DFT results

TaOI2 [C2/m] by HSE06+D3 → average layer spacing d_avg 7.648 Å
intermetallic HfAuAl [F-43m], point defect Hf_i[0], 48-atom simulation cell by HSE06 (remark: doubtful: the moment doesn't fit the electron count, so bands are partly filled on this k-mesh) → theoretical widest band gap in the vicinity of the Fermi level 0.418 eV, theoretical electronic gap between occupied and empty levels 0.000 eV, net spin magnetic moment per cell 2.75 μB, largest on-site spin moment 1.026 μB
hafnium platinum selenide Hf3PtSe8 [C2/m], sheet, 2L by r²SCAN+D3(BJ)-ATM → IP 5.7 eV
Sc6IrSb2 [P31m] by rMS-RPBEl → mean density of states in a window of roughly ±0.4 eV centred on EF 1.038 states/eV per atom
intermetallic ScPt2In, (110) film, ~9 Å thick by r2SCAN → mean density of states in a window of roughly ±0.2 eV centred on EF 0.382 states/eV per atom
intermetallic Sc3Pd2In3 [P-62m], point defect Zn_In, 1 out of 9 by r²SCAN+rVV10 (remark: doubtful: the average over energy may be far from the value at the Fermi level itself, and can even change the other way) → mean density of states in a window of roughly ±0.4 eV centred on EF 0.556 states/eV per atom
lanthanum iridium palladium silicide La2Ir3PdSi4 [P-4m2], point defect V_Si[0] (site 1 of 3), 30-atom simulation cell by PBEsol → mean density of states in a window of roughly ±0.4 eV centred on EF 0.656 states/eV per atom
intermetallic MnFeCo2Ni6 [P2_1/m] by r2SCAN → mean density of states in a window of roughly ±0.4 eV centred on EF 0.763 states/eV per atom, spin polarization ratio near the Fermi energy -58.60 %, largest on-site spin moment 3.619 μB, energy relative to the composition-weighted average of MnFe3Ni6 and MnCo3Ni6 in their P21/m forms -5.055 meV atom⁻¹
intermetallic Sr2Pd (100) [I4/mcm], slab thickness = 3.7 Å by PET-MAD-S 1.6 (machine-learned potential) → surface energy σ 0.6 J m⁻²
A15 RhNb3, point defect Sc_Nb, 1 out of 24 by r²SCAN+SOC → mean density of states in a window of roughly ±0.4 eV centred on EF 0.766 states/eV per atom
Sr2Ti2As2OF2 [I4/mmm], (100) surface, 6.0 Å film by r2SCAN → theoretical energy band gap 0.0 eV
tin selenide SnSe5 [C2/m], sheet, 2L by r2SCAN → conduction band minimum below the vacuum level 5.2 eV
indium gallium aluminum nitride In3Ga3Al2N8 [C222], point defect Cd_Al, 1 out of 4 by r2SCAN → a 9.410 Å, b-axis lattice constant 9.391 Å, unit-cell edge length c 4.675 Å, average of the 4 shortest interatomic distances from the doping site 2.222 Å, change in average atomic volume 2.693 %
Zr3Se2Te4 [P-3m1], point defect Ta_Zr (next to 6 Te), 1 out of 12 by r2SCAN (remark: doubtful: it includes the strain energy of another functional's geometry) → energy of substitution 2.1 eV
intermetallic Zr6VGa2, (10-10) film, ~13 Å thick, indexed on the ordered crystal's axes, outermost Ga replaced by In by LDA → work function 4.2 eV
Au3Ag4 [Immm], (010) surface, 6.1 Å film by r2SCAN (remark: doubtful) → mean density of states in a window of roughly ±0.2 eV centred on EF 0.339 states/eV per atom
Pt2VS4Te2 [C2/m], sheet, 1 monolayer by MS0 (remark: doubtful) → mean density of states in a window of roughly ±0.2 eV centred on EF 0.131 states/eV per atom, spin polarization ratio near the Fermi energy 68.89 %, largest on-site spin moment 1.393 μB
lead mercury telluride PbHg3Te4 [P-43m], point defect Sb_Pb, 1 out of 4 by r2SCAN (remark: doubtful) → energy of substitution 1.2 eV
Nb2Ti3CN4 [C2/m], point defect Hf_Ti (next to 2 C and 4 N), x_Hf = 16.7% by r2SCAN → a 10.31 Å, b-axis lattice constant 3.071 Å, unit-cell edge length c 7.570 Å, average of the 6 shortest interatomic distances from the doping site 2.199 Å, change in average atomic volume 2.272 %
In3Cd2ZnP3Se3 [Cm] by PBEsol → V/N 26 Å³/atom
intermetallic ScCuIn [P31m], point defect In_Sc[0], 27-atom cell, chemical potentials of the pure elements by r2SCAN → E_form 1.5 eV
NaBH3 [P-1] by r2SCAN → V/N 9 Å³/atom
InGa5Te4S2 [Cm], sheet, 3 layers by HISS → theoretical lowest direct bandgap 2.021 eV, reciprocal of the direction-averaged inverse hole effective mass 2.803 m0
BaNiGa3 [I4mm], (100) surface, 8.8 Å film by GAM (remark: doubtful) → mean density of states in a window of roughly ±0.2 eV centred on EF 0.628 states/eV per atom